Sr2ZnRuO5 in Cmc21
functional: DFT-r2SCAN
3d-projected electron count per Zn site in the occupied bands: 9.9
occupied Zn 3d band center relative to the valence band maximum: -5.77 eV
4d-projected electron count per Ru site in the occupied bands: 6.0
occupied Ru 4d band center relative to the valence band maximum: -3.30 eV
2p-projected electron count per O site in the occupied bands: 5.1
occupied O 2p band center relative to the valence band maximum: -3.31 eV

Aurivillius-phase BaBi2Ta2O9 in I4/mmm
functional: DFT-r2SCAN
hole effective mass mh* in the (001) plane: 1.9 m0
hole eff. mass (c direction): 40 m0